First-principles data

Calculations on orthorhombic GaTa (space group #63) with PBEsol (remark: without LO-TO splitting) yield a highest phonon wavenumber at q = 0 (without LO–TO splitting) of 302 cm^-1. With MACE-MPA-0 (machine-learned potential), we obtain for AgCu2 (space group P63/mmc) (remark: without LO-TO splitting) a highest phonon wavenumber at q = 0 (without LO–TO splitting) of 215 cm^-1. Calculations on PbTe2 (space group I4/mcm) with PBEsol (remark: without LO-TO splitting) yield a highest phonon wavenumber at q = 0 (without LO–TO splitting) of 168 cm^-1. With PET-OMat-S (machine-learned potential), we obtain for trigonal PtTe2 (space group #164) (under uniaxial strain of -1% in the [11-20] direction) (remark: without LO-TO splitting) a highest phonon wavenumber at q = 0 (without LO–TO splitting) of 172 cm^-1. Calculations on Ru2Si (space group Fm-3m) with HISS (remark: without LO-TO splitting) yield a highest phonon wavenumber at q = 0 (without LO–TO splitting) of 414 cm^-1. With rev-vdW-DF2, we obtain for monoclinic SnCl4 (space group #15) (under 3 GPa) (remark: without LO-TO splitting) a highest phonon wavenumber at q = 0 (without LO–TO splitting) of 375 cm^-1. With r2SCAN+D4, we obtain for LiCa2AgBr6 (space group R3) (remark: without LO-TO splitting) a highest phonon wavenumber at q = 0 (without LO–TO splitting) of 235 cm^-1. With HSE06, we obtain for CrB-type YGe (space group #63) (remark: without LO-TO splitting) a highest phonon wavenumber at q = 0 (without LO–TO splitting) of 212 cm^-1. Calculations on InGa3AsSb3 (space group R3m) with PBEsol (remark: without LO-TO splitting) yield a highest phonon wavenumber at q = 0 (without LO–TO splitting) of 243 cm^-1. Calculations on Cs3OI (space group Pm-3m) (on the lattice of Rb3OI) with r2SCAN (remark: without LO-TO splitting) yield a highest phonon wavenumber at q = 0 (without LO–TO splitting) of 125 cm^-1. With HSE06, we obtain for rhombohedral Sn2Pb2SeTe3 (space group #160) ((0001) plane strained biaxially by +0.5%) (remark: doubtful: the cells may differ in a second way, such as a distortion that only some of them made, so their differences needn't come from the stated change; without LO-TO splitting) a highest phonon wavenumber at q = 0 (without LO–TO splitting) of 139 cm^-1. With HSEsol, we obtain for CdPt5P (space group P4/mmm) (on the lattice of MgPt5P) (remark: without LO-TO splitting) a highest phonon wavenumber at q = 0 (without LO–TO splitting) of 366 cm^-1. With PET-MAD-S 1.6 (machine-learned potential), we obtain for trigonal HgLiNaF6 (space group #149) (remark: without LO-TO splitting) a highest phonon wavenumber at q = 0 (without LO–TO splitting) of 460 cm^-1. With r2SCAN, we obtain for rhombohedral Ga5P2As2Sb (space group #160) (at the lattice parameters of In5P2As2Sb) (remark: without LO-TO splitting) a highest phonon wavenumber at q = 0 (without LO–TO splitting) of 284 cm^-1. Calculations on Cs3RbTe2 (space group P-4m2) (at 0.5 GPa) with r2SCAN+D3(BJ)-ATM (remark: without LO-TO splitting) yield a highest phonon wavenumber at q = 0 (without LO–TO splitting) of 89 cm^-1. Calculations on tetragonal In2BP3 (space group #119) with PBEsol (remark: without LO-TO splitting) yield a highest phonon wavenumber at q = 0 (without LO–TO splitting) of 604 cm^-1. Calculations on Ni5Al3 (space group Cmmm) (+3% biaxial strain in the (010) plane, other dimensions held) with PBEsol (remark: without LO-TO splitting) yield a highest phonon wavenumber at q = 0 (without LO–TO splitting) of 360 cm^-1. With r2SCAN, we obtain for trigonal ThNa2P2 (space group #164) (under uniaxial strain of +4.5% in the [0001] direction) (remark: without LO-TO splitting) a highest phonon wavenumber at q = 0 (without LO–TO splitting) of 268 cm^-1. Calculations on orthorhombic Sn3Rh3Zr3Li2Na (space group #44) (under 6 GPa) with PBEsol (remark: without LO-TO splitting) yield a highest phonon wavenumber at q = 0 (without LO–TO splitting) of 416 cm^-1. Calculations on monoclinic Ga2Al3Sb2As3 (space group #8) ((001) plane strained biaxially by -0.5%) with PBEsol (remark: without LO-TO splitting) yield a highest phonon wavenumber at q = 0 (without LO–TO splitting) of 353 cm^-1. Calculations on orthorhombic AgLi4NI2 (space group #71) with r2SCAN (remark: without LO-TO splitting) yield a highest phonon wavenumber at q = 0 (without LO–TO splitting) of 602 cm^-1. With PBEsol, we obtain for Fr2AgGaF6 (space group Fm-3m) (+1.5% biaxial strain in the (111) plane, other dimensions held) (remark: without LO-TO splitting) a highest phonon wavenumber at q = 0 (without LO–TO splitting) of 471 cm^-1. Calculations on HfZrCo2As2 (space group P-4m2) (on the lattice of HfZrIr2As2) with PBEsol+U (remark: without LO-TO splitting) yield a highest phonon wavenumber at q = 0 (without LO–TO splitting) of 199 cm^-1. Calculations on orthorhombic B2NP (space group #31) with PBEsol (remark: without LO-TO splitting) yield a highest phonon wavenumber at q = 0 (without LO–TO splitting) of 996 cm^-1. Calculations on monoclinic AuAsTe4 (space group #12) (under uniaxial strain of +1.5% in the [100] direction) with r2SCAN (remark: without LO-TO splitting) yield a highest phonon wavenumber at q = 0 (without LO–TO splitting) of 149 cm^-1. Calculations on Th2NAsO (space group P3m1) (+1% biaxial strain in the (0001) plane) with r2SCAN (remark: without LO-TO splitting) yield a highest phonon wavenumber at q = 0 (without LO–TO splitting) of 493 cm^-1. Calculations on cubic Al3Zr with HISS+SOC (remark: without LO-TO splitting) yield a highest phonon wavenumber at q = 0 (without LO–TO splitting) of 338 cm^-1. Calculations on SrCaNBr (space group P63mc) (on the lattice of SrCaNI) with r2SCAN+D4 (remark: without LO-TO splitting) yield a highest phonon wavenumber at q = 0 (without LO–TO splitting) of 438 cm^-1. Calculations on BaNa2Y (space group P4/mmm) with PBEsol (remark: without LO-TO splitting) yield a highest phonon wavenumber at q = 0 (without LO–TO splitting) of 147 cm^-1. With HSEsol, we obtain for cubic AlNiGe (space group #216) (under uniaxial strain of +2.4% in the [110] direction) (remark: without LO-TO splitting) a highest phonon wavenumber at q = 0 (without LO–TO splitting) of 304 cm^-1. With PBEsol, we obtain for gamma′-Ni4N ((001) plane strained biaxially by -2.4%) (remark: without LO-TO splitting) a highest phonon wavenumber at q = 0 (without LO–TO splitting) of 674 cm^-1. Calculations on C15 LaNi2 (space group Fd-3m) with PBEsol (remark: without LO-TO splitting) yield a highest phonon wavenumber at q = 0 (without LO–TO splitting) of 233 cm^-1.